Within r2SCAN+rVV10//rev-vdW-DF2, atomic H coadsorbed with 7.1 preadsorbed F atoms per nm² on Mo(110) (1.12 nm² cell) (remark: the same calculation in rev-vdW-DF2 missed its lab check on clean surfaces) is found to have a formation energy with H2(g) as the reference state of -0.56 eV and an adsorption energy penalty vs. the clean surface (positive = weaker binding) of 0.25 eV.

Within optB88-vdW//rev-vdW-DF2, the Ir(CH2CHCHCH2)/Ir(111) adsorption system (remark: the same calculation in rev-vdW-DF2 missed its lab check) is found to have a formation energy w.r.t. Ir(s) + CH4(g) + H2(g) of 3.68 eV.

Co(PF3)2 adsorbate on CoSi2(111), Si-terminated was studied in r2SCAN+rVV10//rev-vdW-DF2 (remark: the same calculation in rev-vdW-DF2 missed its lab check), where its formation energy relative to Co(s), HF(g), PH3(g) and H2(g) equals -5.84 eV.

Within HISS, N on O's site in amorphous Ga-Zn oxide (Ga:Zn = 1:1) (at an O site originally bonded to Ga at 1.92 Å, Ga at 1.96 Å, Zn at 2.00 Å, Zn at 2.21 Å, Fermi level at the conduction band minimum, against ½N2 and ½O2) (remark: a learned potential made the glass; not checked against measurements, and a related check on crystals missed; one site in one model) is found to have an E_form, charge state +1 of 7.47 eV and an E_form, charge state -1 of 2.92 eV.

Within DD-PBE0, nitrogen substituting for oxygen in amorphous InGaZnO4 generated with a cooling rate of 270 K/ps (at an O site originally bonded to Zn at 1.93 Å, In at 2.06 Å, In at 2.13 Å, Fermi level at the conduction band minimum, against ½N2 and ½O2) (remark: a learned potential made the glass; not checked against measurements, and a related check on crystals missed; one site in one model) is found to have an E_form, charge state -1 of 4.38 eV.

Al(CH3CH(CH3)O)(CH3) adsorbed on Al-terminated Al3Ti(110) was studied in optB88-vdW//rev-vdW-DF2 (remark: the same calculation in rev-vdW-DF2 missed its lab check), where its formation energy relative to Al(s), CH4(g), H2O(g) and H2(g) equals -0.04 eV.

Within DD-PBE0, one N atom replacing one O atom in amorphous In-Ga-Zn oxide (In:Ga:Zn atomic ratio 1:1:2) (at an O site originally bonded to Zn at 1.94 Å, Zn at 2.00 Å, In at 2.12 Å, Ga at 2.14 Å, Fermi level at the conduction band minimum, against ½N2 and ½O2) (remark: a learned potential made the glass; not checked against measurements, and a related check on crystals missed; a single hole may be bound too weakly; one site in one model) is found to have an E_form, charge state 0 of 4.75 eV.

Within HISS, fluorine substituting for oxygen in amorphous gallium zinc oxide with Ga:Zn = 1:5 (at an O site originally bonded to Ga at 1.87 Å, Zn at 2.02 Å, Zn at 2.03 Å, Zn at 2.12 Å, Fermi level at the conduction band minimum, against ½F2 and ½O2) (remark: a learned potential made the glass; not checked against measurements; one site in one model) is found to have an E_form, charge state +1 of -0.09 eV.

Ti(N(CH3)2)CpN adsorbed on N/Ti-terminated TiN(100) was studied in RPBE//rev-vdW-DF2 (remark: the same calculation in rev-vdW-DF2 missed its lab check), where its formation energy relative to Ti(s), CH4(g), NH3(g) and H2(g) equals 7.35 eV.

Within DFT (r2SCAN), interstitial F in amorphous In-Ga oxide (In:Ga = 2:1) (at a site where it rests at charge -1 as a fluoride ion, with F bonded to Ga at 2.04 Å, In at 2.41 Å, In at 2.49 Å, Fermi level at the conduction band minimum, against ½F2) (remark: a learned potential made the glass; not checked against measurements; one site in one model) is found to have an E_form, charge state -1 of -2.92 eV.

Within r2SCAN+rVV10//rev-vdW-DF2, SiN adsorbate on RuAl(100), Al-terminated (remark: the same calculation in rev-vdW-DF2 missed its lab check) is found to have an energy of formation from NH3(g), SiH4(g) and H2(g) of 0.33 eV.

Within optB88-vdW//rev-vdW-DF2, cyclo[CH2CHCHCHCHCH] on Si-terminated tetragonal MoSi2(112) (remark: the same calculation in rev-vdW-DF2 missed its lab check) is found to have a formation energy relative to CH4(g) and H2(g) of 5.10 eV.

interstitial Cl in amorphous In-Ga-Zn oxide (In:Ga:Zn = 5:1:6) (at a site where it rests at charge -1 as a chloride ion, with Cl bonded to Zn at 2.32 Å, In at 2.52 Å, Zn at 2.60 Å, Zn at 2.79 Å, Fermi level at the conduction band minimum, against ½Cl2) was studied in DFT (r2SCAN) (remark: a learned potential made the glass; not checked against measurements; one site in one model), where its E_form, charge state -1 equals -0.59 eV.

one F atom replacing one O atom in amorphous In-Ga-Zn oxide (In:Ga:Zn atomic ratio 5:1:3) (at an O site originally bonded to Zn at 1.91 Å, Zn at 1.98 Å, In at 2.16 Å, In at 2.23 Å, Fermi level at the conduction band minimum, against ½F2 and ½O2) was studied in HISS (remark: a learned potential made the glass; not checked against measurements; one site in one model), where its E_form, charge state +1 equals -0.36 eV and its E_form, charge state -1 equals 2.48 eV.

Within DFT (r2SCAN), interstitial F in amorphous Ga-Zn oxide (Ga:Zn = 1:2) (at a site where it rests at charge -1 as a fluoride ion, with F bonded to Zn at 2.03 Å, Zn at 2.04 Å, Zn at 2.20 Å, Fermi level at the conduction band minimum, against ½F2) (remark: a learned potential made the glass; not checked against measurements; one site in one model) is found to have an E_form, charge state -1 of -3.76 eV.

the N2 interstitial in amorphous In-Ga oxide with a cation ratio of In:Ga = 1:2 (at a site beside a void where it rests at charge 0 as an N2 molecule, with N bonded to In at 2.56 Å, and N bonded to no metal, Fermi level at the conduction band minimum, against N2 gas) was studied in HISS (remark: a learned potential made the glass; not checked against measurements; without dispersion; one site in one model), where its E_form, charge state 0 equals 1.80 eV.